Calculated properties

compound; system; functional; length of the new W-N bond in the product [Å]
(0001) surface of β-Si3N4 covered by 6.0 NH2 and 6.0 NH per nm²; "reaction N-WCl4* + N2H4 → N-WCl3(NHNH2)* + HCl (co-reactant's ligand exchange; following N-H* + WCl5 → N-WCl4* + HCl; the grafted W is bonded to one N of the surface; one surface proton has also moved), in-plane supercell area 1.50 nm²"; r2SCAN+rVV10; 2.06